Crystal  System  Method  Remark  Areal density of contacts from the film's Sc to the electrode's Ti [per nm²]  Shortest length of contacts from the film's Sc to the electrode's Ti [Å]  Mean length of contacts from the film's Sc to the electrode's Ti [Å]
TiN/Al0.67Sc0.33N/TiN stack in short circuit ((0001)-oriented wurtzite film, Ti-terminated (111) electrodes)  8 cation planes thick, ordered alloy with zigzag chains of the rarer cation, rock-salt TiN strained to fit the film, single domain, with 1/3 N added for each outermost cation at its top interface, polarized toward the top interface, at the interface that the polarization points away from  r²SCAN+rVV10  not checked against measurements; the electrode is strained by up to 5.6%  14.5  2.69  3.17